Calculated properties

## Hf6FeSb2 (hafnium iron antimonide) (P-62m)
r²SCAN results
mean net atomic charge of Hf from Bader analysis: 0.96 e
mean net atomic charge of Fe from Bader analysis: -2.10 e
mean net atomic charge of Sb from Bader analysis: -1.82 e